Simulation summary

Calculations on orthorhombic calcium indium sulfide (space group Imma) with r2SCAN yield a net magnetic moment of 0.0 μB/atom.
Calculations on orthorhombic Ga1 Ti1 V2 (space group Cmcm) with PBEsol yield a net magnetic moment of 0.0 μB/atom.
Calculations on monoclinic Cr2 Mn1 Te4 (space group C2/m) with r2SCAN+rVV10 yield a net magnetic moment of 1.6 μB/atom.
Calculations on La2Ni3 (space group Cmce) with r2SCAN yield a net magnetic moment of 0.0 μB/atom.
With vdW-DF3-opt2, we obtain for γ-gallium monoselenide a net magnetic moment of 0.0 μB/atom.
With HSE06+D3, we obtain for Cu2HgSiS4 (space group Pmn21) a net magnetic moment of 0.0 μB/atom.
Calculations on cubic O6 Sc3 Ta1 (space group Ia-3) with r2SCAN yield a net magnetic moment of 0.0 μB/atom.
With r2SCANh, we obtain for triclinic Ba4 N4 V1 (space group P-1) a net magnetic moment of 0.0 μB/atom.
Calculations on orthorhombic B4 La2 Rh5 (space group Fmmm) with r2SCAN yield a net magnetic moment of 0.0 μB/atom.
With r2SCAN, we obtain for orthorhombic La4 Ni3 Ru1 (space group Pmm2) a net magnetic moment of 0.0 μB/atom.
Calculations on orthorhombic B3 Cr1 Mn1 (space group Cmcm) with r2SCAN (remark: the magnetic order is undecided) yield a net magnetic moment of 0.0 μB/atom.
With r2SCAN, we obtain for cubic Gd3 O6 Y1 (space group Ia-3) a net magnetic moment of 0.0 μB/atom.